Compound; Space group; System; Theory; Remark; Result
YFe2Ga2B; P4/mmm, #123; -; r²SCAN; -; volume per atom 14.6 Å³ per atom
KXe34Cl(11-23); P-6m2, #187; -; r2SCAN+rVV10; perhaps lowered by a distortion; surface energy 0.09 J/m2
MoTc2Ge; Fm-3m, #225; -; r²SCAN; -; "shear modulus 91 GPa; Young modulus 245 GPa"
Cu2Ni2Mo3O12; Pnma, #62; elements: metals; r2SCAN+U; -; minimum swap energy ΔE_swap over pairs of unlike atoms 0.08 eV
Ti13Se10S16; P-3m1, #164; -; r2SCAN+rVV10; -; Young modulus 66 GPa
HfSb2; C2/m; -; r²SCAN; -; magnetic moment per atom 0.00 μB/atom
In2VO4(AsO4); Pmc21, #26; -; r²SCAN; -; calculated band-gap energy 3.24 eV
NbMoSb3Se2S2; P-1; -; r2SCAN+D4; -; magnetic moment per atom 0.00 μB/atom
KMgAs; P4/nmm, #129; missing As atom; the study of a defect in DD-RSH-CAM (with r2SCAN+rVV10's lattice and size correction); -; "DD-RSH-CAM donor transition level below the conduction band minimum 0.13 eV; DD-RSH-CAM depth of the As vacancy's deepest charge transition level from the nearer of the VBM and CBM 0.67 eV"
Y4AgSi3As2(10-11); R-3m, #166; -; r²SCAN; -; surface energy 1.18 J/m2
GaSeBr; R3m, #160; -; HSE06+D3; -; volume per atom 26.5 Å³ per atom
Rb2GeBr4; Pnma, #62; -; r²SCAN; -; "energy gain on self-trapping of an excess electron 1.36 eV; electron polaron level depth (E_CBM − ε_pol) 2.85 eV"